BaCdS2 (space group Pnma) was studied in DFT (PBEsol), where its calculated widest gap in the density of states around EF equals 1.630 eV and its calculated HOMO-LUMO gap equals 1.630 eV. W8PbTa7 (space group #12) (two solute atoms far from each other) was studied in r2SCAN meta-GGA (remark: doubtful), where its pairwise interaction energy ΔE_int (positive = repulsive) equals -0.170 eV. The (100) facet of GaZn2AgO4 (space group #121) (9.6-Å-thick slab) was studied in r2SCAN meta-GGA, where its E_vac − E_VBM equals 6.97 eV. Within optB86b-vdW, the point defect As_Se (site 4 of 4) in BaGe3Se4 (space group #6) (1 in every 16 substituted) (remark: doubtful: the cells may differ in a second way, such as a distortion that only some of them made, so their differences needn't come from the stated change) is found to have a calculated widest gap in the density of states around EF of 0.513 eV and a calculated HOMO-LUMO gap of 0.000 eV. Within r2SCAN meta-GGA, a neutral Zr vacancy in HfZr3P4 (space group Pm-3m) (32-atom cell) is found to have a mean outward relaxation of the nearest neighbours around the defect of -0.059 angstrom and a maximum host-atom displacement of 0.060 angstrom. The point defect Br_Pb⁰ in HgPbBaO2Br2 (space group #8) (pure-element reservoirs, 28-atom supercell) was studied in r2SCAN meta-GGA, where its energy of formation equals 4.24 eV. The (100) surface of SrNbNO2 (space group I4cm) (11.1 Å film) was studied in vdW-DF2, where its calculated energy band gap equals 1.77 eV. In the lab, bulk SrNbNO2 (perovskite) shows an optical gap of 1.8 eV (powder, approximate value). Within DFT-LDA, the (010) facet of potassium nitrite (KNO2) (space group #14) (14.3-Å-thick slab) (remark: doubtful: it includes the strain energy of another functional's geometry) is found to have a γ_surf of 0.27 J m-2. HgCsBrICl (space group #11) was studied in r2SCAN meta-GGA, where its electron effective mass equals 0.55 m_e. Within HSE06 hybrid DFT, the point defect Sn_W⁰ (next to 1 S and 5 Se) in SnW3S4Se4 (space group #6) (periodic cell with 24 atoms) is found to have a near-Fermi-level density of states (DOS, window half-width ≈ 0.4 eV) of 0.284 states/eV per atom. Within BEEF-vdW, the (110) facet of Al4Ir5W (space group #123) (8.2-Å-thick slab) (remark: doubtful: it includes the strain energy of another functional's geometry) is found to have a γ_surf of 2.32 J m-2. Within r2SCAN meta-GGA, the point defect V_Cu⁰ in a sheet of SnCu2Cl6 (periodic cell with 36 atoms) is found to have a total spin magnetic moment of the cell of 1 Bohr magnetons and a largest atomic spin magnetic moment of 0.228 Bohr magnetons. Within LAK, the point defect Lu_Y in Pd4YMg3 (space group #123) (1 in every 4 substituted) (remark: doubtful: it includes the strain energy of another functional's geometry) is found to have an energy of substitution of -0.20 eV. Within DFT (PBEsol), Zn5Mg3S3O2SeTe2 (space group #25) is found to have a near-Fermi-level density of states (DOS, window half-width ≈ 0.4 eV) of 0.082 states/eV per atom. Within rev-vdW-DF2, a freestanding sheet of PdNbTe2 (space group #14) (2L) is found to have a near-Fermi-level density of states (DOS, window half-width ≈ 0.2 eV) of 0.481 states/eV per atom. The (100) facet of IrCaB (space group #12) (10.5-Å-thick slab) was studied in DFT-LDA, where its work function equals 3.83 eV.